Task: estimate the r2SCAN+rVV10 result for the reaction O-Ti(C5H5)(NMe2)2* + O3 → O-Ti(NMe2)2(C5H5O3)* (oxidant's insertion; following O-H* + TiCp(NMe2)3 → O-Ti(C5H5)(NMe2)2* + HNMe2; the grafted Ti is bonded to one O of the surface) on silanol-terminated SiO2(101) in the α-cristobalite structure, αOH = 4.9 OH/nm² (single silanols only) (slab model with a 1.63 nm² lateral cell) (remark: not checked against measurements; a higher saddle may lie on the way; one determinant describes ozone poorly).
Answer: apparent activation energy (TS relative to the separated reactants) -0.29 eV and Ea,rev 0.72 eV